Computed values

beta-carborundum
functional: PET-OMat-S (machine-learned potential)
energy relative to the R3m phase: -4.64 meV/atom